First-principles data

Q: What does HSEsol give for the V-W-Mo compound V₂WMo (space group Fm3̄m, no. 225) (under 1.5 GPa pressure)?
A: The wavenumber of the lowest-lying optical phonon at the Brillouin zone centre (negative if imaginary) is 193.0 cm^-1.

Q: What does rVV10 give for Sc₃BiS₂Te₄ (space group R3m, no. 160)?
A: The wavenumber of the lowest-lying optical phonon at the Brillouin zone centre (negative if imaginary) is 17.84 cm^-1.

Q: What does r2SCAN give for Ca₃PBr₃ (space group Pm3̄m, no. 221) (under uniaxial strain of -1.5% in the [001] direction, other dimensions fixed)?
A: The wavenumber of the lowest-lying optical phonon at the Brillouin zone centre (negative if imaginary) is 41.78 cm^-1, the orientationally averaged electronic relative permittivity ε_r,∞ is 4.496 and the long-wavelength index of refraction (isotropic average) is 2.120.

Task: estimate the MACE-MPA-0 (machine-learned potential) result for GeSi10C (space group P3m1) (-2% biaxial strain in the (0001) plane).
Answer: wavenumber of the lowest-lying optical phonon at the Brillouin zone centre (negative if imaginary) 58.00 cm^-1

Q: What does r2SCAN give for SrMgSb (strontium magnesium antimonide) (space group I4/mmm, no. 139) (under 8 GPa pressure)?
A: The wavenumber of the lowest-lying optical phonon at the Brillouin zone centre (negative if imaginary) is 72.87 cm^-1.

Task: estimate the BEEF-vdW result for NbNaOCl₄ (space group C2, no. 5).
Answer: wavenumber of the lowest-lying optical phonon at the Brillouin zone centre (negative if imaginary) 51.40 cm^-1

Task: estimate the r2SCAN+rVV10 result for SnSe₂ (tin diselenide) (space group R3̄m, no. 166) (lattice parameters set to ZrSe₂ values).
Answer: wavenumber of the lowest-lying optical phonon at the Brillouin zone centre (negative if imaginary) 111.1 cm^-1

Q: What does r2SCAN give for AgBS₂ (space group C2/m, no. 12)?
A: The wavenumber of the lowest-lying optical phonon at the Brillouin zone centre (negative if imaginary) is 70.38 cm^-1.